DFT results

PBEsol, fully quasi-harmonic run on KCu6As3 (space group Cm) finished: mean linear thermal expansion at 300 K in the full quasi-harmonic approximation by PBEsol = 25.1 10⁻⁶/K
r²SCAN run on CsKNiP2 (space group Cmcm) finished: volume = 26.5 Å³ per atom
r2SCAN+rVV10 run on K2PtBi2 (space group Cmcm) finished: shear modulus = 10 GPa, Young's modulus = 25 GPa
PBEsol run on Sm3PbN (space group Pm-3m) finished: energy to lift an f electron into the empty bands, in the Hubbard-I limit = 5.4 eV
DD-r2SCANH with spin-orbit coupling run on ZnBe2O3 (space group Cmc21) finished: computed band gap = 7.44 eV
r²SCAN run on RhBC3N3(CN) (space group Amm2) finished: net magnetic moment = 0.00 μB per atom
HSE06 run on TlAgHgTeSe (space group Pnma) finished: computed band gap = 1.00 eV
r2SCAN+U run on KMnO2 (space group I-42d) finished: net magnetic moment = 0.00 μB per atom
r2SCAN+rVV10 run on AgGa5Te8 (space group P-42m) finished: formation energy = -0.35 eV per atom
r²SCAN run on Fe4Ni5Ge3 (space group Imm2) finished: net magnetic moment = 1.05 μB per atom
r²SCAN run on rutile TiO2 (space group P42/mnm) finished: net magnetic moment = 0.00 μB per atom
r2SCAN+rVV10 run on Ag2TeS3 (space group Cc) finished: formation energy = -0.09 eV per atom
r2SCAN+rVV10 run on Rb2Tl2Al3F13 (space group P2/m) finished: density = 4.80 g/cm³, cohesive energy = 4.83 eV/atom
PBE run on ThOTe (space group P4/nmm) finished: net magnetic moment = 0.00 μB per atom
r2SCAN+rVV10 run on TlAgI2 (space group I4/mcm) finished: formation energy = -0.51 eV per atom
r²SCAN run on BiRuI (space group P21/m) finished: formation energy = 0.10 eV per atom